bare (110) face of tungsten, MoCl5 adsorbed on a full inhibitor layer of aniline (bound by aniline → C6H6N* + ½ H2; 2.0 per nm²), less one molecule per cell,, 1.48 nm² cell
functional: transition-state theory on rev-vdW-DF2//r2SCAN+rVV10
remark: not checked against measurements; with estimated vibrations
activation energy for molecular desorption from the Arrhenius equation at 400 °C: 6.52 eV
log10 of the rate coefficient for molecular desorption in s⁻¹ at 250 °C: -44.2
log10 of the rate coefficient for molecular desorption in s⁻¹ at 400 °C: -30.2
log10 of the rate coefficient for molecular desorption in s⁻¹ at 550 °C: -21.3

a-SiO2 (4.1 OH/nm²), tricarbonyl(trimethylenemethane)ruthenium adsorbed on a full inhibitor layer of tris(dimethylamino)(methyl)silane (bound by SiMe(NMe2)3 + H* → SiC5H15N2* + C2H7N; 1.4 per nm²), 1.45 nm² cell
functional: transition-state theory on ωB97M-V//r2SCAN+rVV10
remark: not checked against measurements; one patch of a glass that a learned potential made; the slab has a lower form; with estimated vibrations
activation energy for molecular desorption from the Arrhenius equation at 250 °C: 0.58 eV
log10 of the rate coefficient for molecular desorption in s⁻¹ at 150 °C: 10.6
log10 of the rate coefficient for molecular desorption in s⁻¹ at 250 °C: 12.0
log10 of the rate coefficient for molecular desorption in s⁻¹ at 350 °C: 12.8

amorphous Si3N4 surface with 4.3 NH2 nm⁻² and 4.3 NH nm⁻², MoO2Cl2 adsorbed on a full inhibitor layer of butyltrihydroxysilane (bound by Si(nBu)(OH)3 + NH2* → SiC4H11O3* + NH3; 3.4 per nm²), less one molecule per cell,, 1.16 nm² cell
functional: transition-state theory on HSE06-D3(BJ)//r2SCAN+rVV10
remark: not checked against measurements; one patch of a glass that a learned potential made; the reference layer relaxed to a lower form; the slab has a lower form; with estimated vibrations
activation energy for molecular desorption from the Arrhenius equation at 400 °C: 1.34 eV
log10 of the rate coefficient for molecular desorption in s⁻¹ at 250 °C: 5.1
log10 of the rate coefficient for molecular desorption in s⁻¹ at 400 °C: 8.1
log10 of the rate coefficient for molecular desorption in s⁻¹ at 550 °C: 9.9

amorphous Al2O3 with 7.2 OH per nm², methanesulfonic acid adsorbed, 1.11 nm² cell
functional: transition-state theory on r2SCAN+rVV10
remark: not checked against measurements; one patch of a glass that a learned potential made; the slab has a lower form
activation energy for molecular desorption from the Arrhenius equation at 250 °C: 1.43 eV
log10 of the desorption prefactor of the molecularly adsorbed species in s⁻¹ at 250 °C: 18.5
log10 of the rate coefficient for molecular desorption in s⁻¹ at 150 °C: 1.4
log10 of the rate coefficient for molecular desorption in s⁻¹ at 250 °C: 4.7
log10 of the rate coefficient for molecular desorption in s⁻¹ at 350 °C: 6.9
log10 of the rate coefficient for molecular desorption in s⁻¹ at 450 °C: 8.5